Calculated properties

r²SCAN predicts that MgZr2Cu6 in P6/mmm has an ε′(633 nm) of -10 and an imaginary relative permittivity (2nk) at 633 nm of 15.
r2SCAN+U predicts that BiFeSc2O6 in R3 has a K/G of 2.48, a vl of 6.51 km s⁻¹, a transverse wave speed cT of 3.33 km s⁻¹, an average sound velocity of 3.74 km s⁻¹, a Debye characteristic temperature of 482 K and a minimum phonon thermal conductivity of 1.4 W/(m K).